DFT results

With r2SCAN+rVV10, we obtain for one He atom in bond-switching model of amorphous SiO₂ at normal density (at the bottleneck of one simulation cell, within a ring of 11 Si and 11 O, centered 2.53 Å from the nearest atom of the unperturbed glass, shortest contact He···O 2.57 Å) (remark: the glass is a bond-switching model) a jump length across the barrier of 2.4 Å, a largest net host-atom displacement for the hop across the barrier of 0.0 Å, a barrier height of that single hop above the higher of its two minima, at coarser numerical settings of 0.02 eV and a hopping barrier for that one jump from its deeper minimum, using coarser settings of 0.05 eV.